With r²SCAN with spin–orbit coupling, we obtain for hole carriers in Sn(SCN)F (Pnma, #62) a Seebeck coefficient (1e+18 cm⁻³ doping, 300 K) of 600 μV K⁻¹, a Seebeck coefficient (1e+19 cm⁻³ doping, 300 K) of 403 μV K⁻¹, a Seebeck coefficient (1e+20 cm⁻³ doping, 300 K) of 218 μV K⁻¹ and a Seebeck coefficient (1e+21 cm⁻³ doping, 300 K) of 75 μV K⁻¹. With HSE06 with spin–orbit coupling, we obtain for holes in RhAs2 (P21/c) a Seebeck coefficient (1e+18 cm⁻³ doping, 300 K) of 523 μV K⁻¹, a Seebeck coefficient (1e+19 cm⁻³ doping, 300 K) of 333 μV K⁻¹, a Seebeck coefficient (1e+20 cm⁻³ doping, 300 K) of 174 μV K⁻¹ and a Seebeck coefficient (1e+21 cm⁻³ doping, 300 K) of 45 μV K⁻¹.